DFT results

optB88-vdW run on Rb2IBr [P4/mmm] finished: ΔE_mix vs. Fm-3m RbI and Fm-3m RbBr = 18.48 meV per atom